{"compound": "gas-phase dissociation Ta(NEt)Br3⁻ → TaBr3 + NEt⁻", "method": "ωB97M-V//ωB97X-D3(BJ)", "remark": "not checked against measurements; a ground state's spin is unsure", "E_diss at 0 K [eV]": 7.39}
{"compound": "Si(100)-(2×1), with one H on each dimer atom", "system": "reaction Si-H* + Hf(MeCp)2Me(OMe) → Si-Hf(MeCp)2(OMe)* + CH4 (Hf(MeCp)2Me(OMe) = methoxo(methyl)bis(methylcyclopentadienyl)hafnium), 1.18 nm² cell", "method": "ωB97M-V//r2SCAN+rVV10", "remark": "not checked against measurements", "ΔEr for non-interacting reactants going to non-interacting products [eV]": -1.19}
{"compound": "surface step MoO2I2* + Si* → MoO2I* + SiI* on the (321) face of molybdenum", "method": "rev-vdW-DF2", "remark": "this method puts whole depositions too far uphill", "reaction energy with each species adsorbed separately [eV]": 2.08}
{"compound": "[AlCl(H2O)5]²⁺ + Cl⁻ = [AlCl2(H2O)4]⁺ + H2O in aqueous solution", "method": "PBE0-D3(BJ)/SMD//B3LYP-D4 with no outer waters", "remark": "the same calculation in ωB97M-V/SMD missed its lab check; the method's mean absolute error on like measurements is 8.8 log units; a structure keeps a stray imaginary mode", "log₁₀ K_bind (25 °C)": 6.7}
{"compound": "InGaZnO4 (amorphous, quench rate = 3 K/ps)", "system": "In atom (bonded to 6 O; 2.75 Å from the defect) at interstitial H (charge +1; as a hydroxyl; nearest metals Zn at 2.6 Å, Ga at 2.6 Å, Zn at 2.7 Å, In at 2.8 Å and In at 3.2 Å)", "method": "LAK on r2SCAN geometries", "remark": "such values missed their lab check, which had only other elements; a learned potential made the glass; includes a lasting rearrangement of the glass", "¹¹⁵In quadrupolar coupling constant C_Q [MHz]": 206}
{"compound": "clean Cu(111) surface", "system": "reaction AlMe3 → AlMe2* + Me* (AlMe3 = trimethylaluminium), cell footprint 0.88 nm²", "method": "RPBE//r2SCAN+rVV10", "remark": "not checked against measurements", "ΔE_rxn (separated reactants → adsorbed products) [eV]": 0.39}
{"compound": "the reaction Ru(C2H5)Cp(CO)2(g) + 2 CH3CH2OH(g) → Ru(s) + 2 CH3CHO(g) + 7/2 C2H4(g) + 2 CO(g)", "method": "optB88-vdW//rev-vdW-DF2", "remark": "this method missed its lab check, putting depositions too far uphill", "ZPE-uncorrected reaction energy (electronic energies only) [eV]": 4.10, "ΔG at 200 °C with each gas at 1 bar [eV]": 0.20, "ΔG at 300 °C with each gas at 1 bar [eV]": -0.51, "ΔG at 400 °C with each gas at 1 bar [eV]": -1.21}
{"compound": "Br in place of one W atom in the top plane of the W(110) surface", "system": "Br relaxes off the site", "method": "r2SCAN+rVV10 on rescaled rev-vdW-DF2 geometries", "remark": "the same calculation in rev-vdW-DF2 missed its lab check on pure metals", "substitution energy ΔE_sub (Br source: HBr gas minus 0.5 H2, W sink: solid W) [eV]": -0.90, "energy of segregation from the corresponding site 4.4 Å deep to this site (negative if favorable) [eV]": -6.37}
{"compound": "gallium phosphide", "system": "gallium-site antimony", "method": "DD-RSH-CAM", "(2+/+) level relative to the valence band maximum [eV]": 1.12, "(2+/+) level's depth below the conduction band minimum [eV]": 1.20, "(+/0) level relative to the valence band maximum [eV]": 1.38, "(+/0) level's depth below the conduction band minimum [eV]": 0.93}
{"compound": "single Mo atom adsorbed at a close-packed step of Rh(100)", "method": "PBEsol", "minimum Rh distance at the step's foot [angstrom]": 2.41, "atoms-in-molecules (Bader) charge at the step foot [e]": 0.79, "unsigned Hirshfeld atomic spin moment at the foot of the step [μ_B]": 0.00}
{"compound": "gaseous Mn(CO)3", "system": "name: tricarbonylmanganese", "method": "ωB97M-V//ωB97X-D3(BJ)", "IP_ad [eV]": 6.24}
{"compound": "bare TiN(100) surface", "system": "reaction [C4H7O]* + Ru(chd)(CO)3 → [C4H7O]Ru(chd)(CO)2* + CO (Ru(chd)(CO)3 = tricarbonyl(1,3-cyclohexadiene)ruthenium) at a full inhibitor layer of butanal (bound by butanal → C4H7O* + ½ H2; 5.6 per nm²), less one molecule per cell,, cell footprint 1.78 nm²", "method": "r2SCAN+rVV10", "remark": "not checked against measurements; its electronic state is in doubt", "activation energy from the adsorbed state [eV]": 2.53}
{"compound": "O-vacancy defect in a-In-Ga-Zn-O of metal composition In:Ga:Zn = 5:1:6 (atomic)", "system": "number of atoms: 162, sample index: 1", "method": "HSE06", "remark": "a learned potential made the glass; not checked against measurements; the RPA puts such levels lower in energy", "Ec − E(+2/0), lowest-energy site for each charge state [eV]": -0.59}
{"compound": "P21/c monoclinic phase of Hf0.5Zr0.5O2 with Si dopants occupying 6.25% of cation sites", "system": "zero stress, one Hf15Zr15Si2O64 special quasirandom structure (SQS)", "method": "r2SCAN", "mean strain-clamped static permittivity, electronic plus ionic": 18.2, "lowest principal static dielectric constant at constant strain": 15.6, "intermediate principal value of the clamped static dielectric tensor": 18.5, "highest principal static relative permittivity at constant strain": 20.6}
{"compound": "Hf0.5Zr0.5O2 (polar orthorhombic, Pca2_1) with Al on 6.25% of cation sites and O-site vacancies of which 1.56% of O sites are compensating and 1.56% uncompensated", "system": "fully relaxed at zero stress, one Hf15Zr15Al2O62 special quasirandom structure, uniform switching path that exchanges the polar and spacer layers", "method": "r2SCAN+rVV10", "V/N_cation at the transition state [Å^3]": 33.10, "computed band-gap energy (at the transition state) [eV]": 1.67}
{"compound": "Sn adatom on a free-standing 1H-WS2 monolayer with a V_S2 column vacancy (top and bottom S of the same column missing)", "system": "initial adsorption site, periodic layer of 79 atoms per supercell", "method": "r2SCAN+rVV10", "absolute HOMO level on the vacuum scale, atom side [eV]": -5.24, "lowest unoccupied level relative to vacuum on the atom side [eV]": -4.67}
{"compound": "sulfur at the coincidence-lattice interface of molybdenum (110) with the nitrogen-terminated (111) face of TiN", "system": "0.98 nm² of interface per solute atom, surface cell ratio 14:13, relative rotation 0.8°, residual TiN strain 0.2% / -2.7%", "method": "PBEsol", "remark": "the same calculation in r2SCAN missed its lab check; an idealized interface, with no sites tried inside the TiN; the fracture surfaces are metastable", "Rice-Wang ΔW_sep per solute, solute retained on the cleaved TiN surface (< 0 embrittling) [eV]": -1.32}
{"compound": "α-cristobalite SiO2(101) with 4.9 single silanols per nm²", "system": "In atom (bonded to 3 C, and to O of the surface) of intact adsorbed InEt3, coverage 0.61 per nm²", "method": "r2SCAN+rVV10", "In-C bond length (min) [angstrom]": 2.19, "largest bond length d(In–C) [angstrom]": 2.21, "interatomic distance of the In-O bond (adsorbate to substrate) [angstrom]": 2.40, "height above the topmost non-hydrogen atom of the adsorbate-free surface [angstrom]": 2.2}
{"compound": "LaRh3Si2", "space_group": "P6/mmm", "method": "r2SCAN", "cell parameter a [angstrom]": 5.623, "c-axis length [angstrom]": 3.637}
{"compound": "β-silicon nitride", "system": "silicon-site magnesium, neutral charge state, spin moment 2 μB, defect density 1×10²⁰ cm⁻³", "method": "HSE06 (partly with r2SCAN force constants) + T-matrix and Boltzmann transport", "remark": "the same calculation in r2SCAN missed its lab check; leaves out scattering by the defect's spin or reorientation; this method makes the pure crystal's conductivity far too high; the force constants are rough", "average defect scattering rate of 2 THz phonons from the force-constant difference alone [ns⁻¹]": 3.9, "average defect scattering rate of 3 THz phonons from the force-constant difference alone [ns⁻¹]": 46, "average defect scattering rate of 4 THz phonons from the force-constant difference alone [ns⁻¹]": 97, "average defect scattering rate of 6 THz phonons from the force-constant difference alone [ns⁻¹]": 330, "average defect scattering rate of 8 THz phonons from the force-constant difference alone [ns⁻¹]": 220, "average defect scattering rate of 12 THz phonons from the force-constant difference alone [ns⁻¹]": 170}
{"compound": "gaseous ClF3", "system": "name: chlorine trifluoride", "method": "binary-encounter-Bethe (BEB) theory on Hartree-Fock orbitals with an ωB97M-V threshold", "remark": "not checked against measurements", "total electron-impact ionization cross section at the peak [Å²]": 5.62, "electron energy at the peak of the ionisation cross section [eV]": 116}
{"compound": "hcp Ru(0001) roughened by 0.5 monolayer of its own atoms on random lattice sites and then under a thin melt-quenched RuO2 layer", "system": "layer of 41 atoms per nm², mean of 2 samples, 101 Å² surface cell", "method": "r2SCAN + Boltzmann transport", "remark": "this method missed its lab check; a learned potential made the layer", "diffusivity of surface scattering, 1 - p (0 if perfectly specular)": 0.791, "slope of film resistivity versus inverse thickness per surface, thick-film limit [μΩ cm nm]": 5.66}
{"compound": "4H-silicon carbide", "system": "silicon-site zirconium, 4H polytype, charge 0, on the Si site with 4 C at 1.88 to 1.89 Å, atom: Si with 4 C at 1.88 to 1.93 Å, 4.9 Å from the defect", "method": "PBEsol ΔSCF on r2SCAN geometries", "remark": "such values missed their lab check; the frozen core may make Si's shifts 10 to 20% too large", "silicon 2p core-electron binding energy minus its value at the same site in the defect-free lattice [eV]": 0.14, "Si 2p core-level shift with respect to the site-averaged pristine bulk value [eV]": 0.12}
{"compound": "an isolated pair of neutral Cs and Lu atoms", "system": "lowest electronic state found, spin-unrestricted", "method": "scalar-relativistic r2SCAN", "net number of unpaired electrons at 2.4 Å": 2, "net number of unpaired electrons at 2.6 Å": 2, "net number of unpaired electrons at 2.8 Å": 2, "net number of unpaired electrons at 3 Å": 2, "net number of unpaired electrons at 3.25 Å": 2}